GGA-PBE run on TaB (space group Fm-3m), (001) surface, 11.5 Å film finished: surface energy = 2.19 J m-2
GGA-PBEsol run on δ-WN (space group P-6m2), (11-20) surface, 7.2 Å film (remark: doubtful: it includes the strain energy of another functional's geometry) finished: surface energy = 2.50 J m-2
BKS (force field) run on alpha-cristobalite SiO2(1 0 0) surface (space group P41212), 5.0-Å-thick slab finished: surface energy = 1.91 J m-2 [experiment: SiO2 (phase not stated): mean surface energy 0.287 J/m²]
GGA-PBE run on rhombohedral In2O3(0001) surface, 7.3-Å-thick slab (remark: doubtful: it includes the strain energy of another functional's geometry) finished: surface energy = 1.11 J m-2
GGA-PBE run on GaBAs2 (space group R3m), (11-20) surface, 3.7 Å film finished: surface energy = 0.33 J m-2
GGA-PBEsol run on CGeSi4(0 1 0) surface (space group Imm2), 3.6-Å-thick slab finished: surface energy = 0.99 J m-2
GGA-PBEsol run on GeSiO4(0 0 1) surface (space group P21/c), 4.7-Å-thick slab (remark: doubtful: it includes the strain energy of another functional's geometry) finished: surface energy = 1.02 J m-2
GGA-PBE run on Ta2O5(1 0 0) surface (space group Cmmm), 7.7-Å-thick slab finished: surface energy = 0.58 J m-2
r2SCAN meta-GGA run on hcp Zr(10-10) surface, 11.0-Å-thick slab (remark: doubtful: it includes the strain energy of another functional's geometry) finished: surface energy = 1.80 J m-2 [experiment: Zr (α (hcp), P63/mmc): mean surface energy 1.9 J/m²]
GGA-PBE run on Al4W(1 1 0) surface (space group I4/m), 4.6-Å-thick slab finished: surface energy = 1.61 J m-2
SevenNet-l3i5 (machine-learned potential) run on CuBa2O3(0 1 0) surface (space group Immm), 6.2-Å-thick slab finished: surface energy = 0.73 J m-2
DFT-LDA run on IrNbSi(0 0 1) surface (space group Pnma), 14.5-Å-thick slab (remark: doubtful: it includes the strain energy of another functional's geometry) finished: surface energy = 3.41 J m-2
GGA-PBEsol run on Ag3Pd(11-20) surface (space group P-6m2), 5.6-Å-thick slab finished: surface energy = 1.36 J m-2
SevenNet-l3i5 (machine-learned potential) run on B19 PdTi(0 0 1) surface, 9.8-Å-thick slab finished: surface energy = 1.36 J m-2
GGA-PBE run on Ga2NP(11-20) surface (space group R3m), 7.1-Å-thick slab finished: surface energy = 0.44 J m-2
PET-MAD-S 1.6+D3(BJ) (machine-learned potential) run on Zn4CdSSe4(1 0 0) surface (space group Imm2), 4.0-Å-thick slab finished: surface energy = 0.49 J m-2
GGA-PBEsol run on NiCoHfSi2(0 1 0) surface (space group C2/m), 3.7-Å-thick slab finished: surface energy = 2.40 J m-2
r2SCAN meta-GGA run on HfSe(11-20) surface (space group P-6m2), 5.2-Å-thick slab finished: surface energy = 1.43 J m-2
PBEsol+D3(BJ) run on AlN (space group F-43m), (110) surface, 9.3 Å film (remark: doubtful: it includes the strain energy of another functional's geometry) finished: surface energy = 2.86 J m-2
PBE+D3(BJ) run on Cd2STe(11-20) surface (space group P3m1), 4.3-Å-thick slab (remark: doubtful: it includes the strain energy of another functional's geometry) finished: surface energy = 0.34 J m-2
DFT-LDA run on Pt2GeSi(1 0 0) surface (space group Pmn21), 3.6-Å-thick slab finished: surface energy = 1.23 J m-2
PET-MAD-S 1.6 (machine-learned potential) run on Au (space group Fm-3m), (111) surface, 11.8 Å film finished: surface energy = 0.83 J m-2 [experiment: Au (fcc, Fm-3m): mean surface energy 1.4 J/m²]
rigid-ion Morse (force field) run on Zn2MgO3(1 0 0) surface (space group C2/m), 13.4-Å-thick slab finished: surface energy = 1.96 J m-2
GGA-PBEsol run on AlGa4As4Sb(1 0 0) surface (space group Imm2), 8.3-Å-thick slab (remark: doubtful: it includes the strain energy of another functional's geometry) finished: surface energy = 0.68 J m-2